DFT results

We ran HSE on FeTaNbO6 (Cm) and found that its mean distance from Nb to its 4 nearest neighbours is 1.895 Å and its mean distance from Ta to its 4 nearest neighbours is 1.903 Å.
When monoclinic Cd<sub>2</sub>TaNbO<sub>7</sub> (Cm) is calculated with r²SCAN, the mean distance from Nb to its 4 nearest neighbours is 1.869 Å and the mean distance from Ta to its 4 nearest neighbours is 1.882 Å.
We ran r²SCAN on orthorhombic Ti<sub>3</sub>Nb<sub>3</sub>Rh<sub>4</sub>Cu<sub>4</sub>Al<sub>2</sub> (Fmm2) and found that its mean distance from Nb to its 4 nearest neighbours is 2.636 Å.